an α-In2Se3-type monolayer of Ga2Se3, at -4% biaxial strain, uniform polarization reversal at fixed lattice, starting with the fourfold metal below and sixfold above, s is the path length over all atoms by r2SCAN+rVV10 (remark: not checked against measurements) -> height of the central anion above the average metal height at s = 0.3 Å 0.34 Å, height of the central anion above the average metal height at s = 0.61 Å 0.31 Å, height of the central anion above the average metal height at s = 0.92 Å 0.26 Å, height of the central anion above the average metal height at s = 1.22 Å 0.20 Å, height of the central anion above the average metal height at s = 1.52 Å 0.14 Å, height of the central anion above the average metal height at s = 1.8 Å 0.07 Å